DFT results

Formula	Space group	Case	Method	Remark	Result
Al3Sc	Pm-3m	free-standing wire, 0.93 nm across and running along [111],, 28 atoms per unit cell, composition Al21Sc7	PBEsol on rescaled r2SCAN geometries	not checked against measurements; run without spin, though it may be magnetic	E − E_bulk per atom at 0 K 0.801 eV atom⁻¹; surface excess energy based on nominal area at 0 K 1.75 J m-2
amorphous SiO2 with a surface OH density of 4.1 nm⁻²	-	N atom (in a molecule with no bond to the surface; bonded to 2 C; accepting an H bond from O) of intact adsorbed imidazole, θ = 0.69 nm⁻²	PBEsol ΔSCF on r2SCAN+rVV10 geometries	its lab check passed, but had no case like this; one small patch, and a learned potential made the glass; the surface is metastable, as it has a lower form	BE(N 1s) relative to E_vac of the surface prior to adsorption (single-line experimental calibration) 404.68 eV
amorphous In-Ga-O with In:Ga = 1:5	-	O atom (bonded to 3 Ga; 1.87 Å from the defect) at an O vacancy holding one H (charge -1; as H on metal; the missing O was bonded to 3 Ga; nearest metals Ga at 1.6 Å, In at 1.8 Å, Ga at 2.1 Å, Ga at 3.1 Å and Ga at 3.4 Å)	HSE06 on r2SCAN geometries	such values missed their lab check; a learned potential made the glass; metals trap two of the electrons, and in HSE06 such forms are almost never as stable as charge +1	¹⁷O C_Q 5.92 MHz
F-43m SiGe host with phosphorus incorporated at 3.12% of the germanium lattice positions (7.3×10²⁰ cm⁻³)	-	atomically ordered alloy, neutral dopants on a regular lattice, r2SCAN cell of the dopant-free crystal, SOC off	HSE06 on r2SCAN geometries	not checked against measurements	scattering potential of the dopant for conduction electrons (product of cell volume and r.m.s. matrix element, wave vector change 0.57 Å⁻¹, 0.04 eV from the band edge) 9 eV Å³
isolated system of one neutral strontium atom and one neutral thallium atom	-	head-on impact, CM-frame energies, lowest electronic state obtained	scalar-relativistic LDA	not checked against measurements	distance of closest approach r0 at E = 300 eV 0.977 Å; distance of closest approach r0 at E = 1000 eV 0.728 Å; distance of closest approach r0 at E = 3000 eV 0.528 Å
bare Co(0001)	-	S atom (bonded to H and C, and to 2 Co of the surface) of intact adsorbed EtSH, coverage 1.19 per nm²	RPBE ΔSCF on r2SCAN+rVV10 geometries	not checked against measurements; at best metastable, as a reacted form is lower	core-level S 2p3/2 binding-energy shift (relative to S bonded to H and C in gaseous EtSH, after adding the adsorbate-free surface's work function) -0.56 eV
InGaZnO4	P2/m	Pt on Ga's site, Ga and Zn ordered in rows, charge +2, spin 1/2, about C1 symmetry, nucleus: O with 1 Pt at 1.91 Å, 1 Ga at 1.93 Å and 1 Zn at 2.11 Å, 1.91 Å from the atom with the most spin	HSE06	-	smallest-magnitude principal value of the ¹⁷O hyperfine tensor -9.11 MHz; ¹⁷O HFC principal value Aii (second largest in magnitude) -11.6 MHz; largest-magnitude principal value of the ¹⁷O hyperfine tensor -78.4 MHz; core correction A1c to the ¹⁷O Fermi-contact hyperfine coupling 17.4 MHz
gas-phase dissociative ionization e⁻ + FeCpEt(CO) → FeEt(CO) + Cp⁺ + 2 e⁻	-	-	ωB97M-V//ωB97X-D3(BJ)	not checked against measurements; a ground state's spin is unsure	reaction threshold energy from thermochemistry at 0 K 11.45 eV
gas-phase reaction Co(acac)(cod) → Co(acac) + cod	-	acac: acetylacetonato, cod: 1,5-cyclooctadiene	a collision-limit estimate on ωB97M-V//PBE0-D3(BJ)	not checked against measurements; the functionals disagree widely; a ground state's spin is unsure	log10 of an upper bound on the high-pressure rate constant in s⁻¹ at 200 °C -1.8; log10 of an upper bound on the high-pressure rate constant in s⁻¹ at 300 °C 1.9; log10 of an upper bound on the high-pressure rate constant in s⁻¹ at 400 °C 4.5
OH-terminated amorphous HfO2 (6.7 OH nm⁻²)	-	HfCl4 adsorbed on a full inhibitor layer of butanethiol (bound by BuSH + OH* → C4H9S* + H2O; 3.3 per nm²), less one molecule per cell,, cell footprint 1.19 nm²	transition-state theory on ωB97M-V//r2SCAN+rVV10	not checked against measurements; one patch of a glass that a learned potential made; with estimated vibrations	Ea(molecular desorption, 250 °C) in the Arrhenius rate law 1.79 eV; 150 °C rate constant for desorption as the intact molecule, as log10(k/s⁻¹) -4.2; 250 °C rate constant for desorption as the intact molecule, as log10(k/s⁻¹) -0.1; 350 °C rate constant for desorption as the intact molecule, as log10(k/s⁻¹) 2.6
gas-phase POBr3 fragmenting into POBr2 and atomic bromine	-	-	B2GP-PLYP-D3(BJ)//ωB97X-D3(BJ)	not checked against measurements	BDE at 0 K 2.78 eV
amorphous phase of In-Ga-Zn-O with 1:1:4 cation stoichiometry	-	Ga atom (bonded to 4 O at 1.82 to 1.86 Å), defect-free, melt-quenched sample 3	LAK on r2SCAN geometries	such values missed their lab check; a learned potential made the glass	⁷¹Ga C_Q 6.4 MHz